Calculated properties

bare θ-TaN(0001), ending in Ta, O atom (bonded to 3 Ta of the surface; one of 2 alike) of reacted MoO2Cl2 (split into ClMo (on Ta), 2 × O (on Ta) and Cl (on Ta)), coverage 1.12 per nm²; r2SCAN+rVV10 (remark: the surface is metastable, as it has a lower form; other products may be lower); shortest adsorbate–surface O–Ta distance 2.04 Å; longest O–Ta(surf) bond length 2.08 Å; vertical distance above the highest heavy atom of the adsorbate-free surface 1.2 Å
a-Ta2O5 with OH coverage of 4.7 nm⁻², surface O atom (bonded to 2 Ta, and to Ti of the adsorbate; 1.7 Å below the adsorbate-free surface's top heavy atom; one of 2 alike) beside the adsorbed product of the step O-H* + TiCl4 → O-TiCl3* + HCl, coverage 0.79 per nm²; r2SCAN+rVV10 (remark: one small patch, and a learned potential made the glass; the surface is metastable, as it has a lower form; the product may have lower forms); shortest O–Ta bond 2.03 Å; longest O–Ta bond length 2.22 Å; length of the O-Ti bond to the adsorbed species 1.96 Å